Calculated properties

WC+SOC run on YRhPtAu in Pmmm finished: density of states within about 0.2 eV of the Fermi energy = 0.747 states/eV per atom, average v_F = 3.393 10⁵ m/s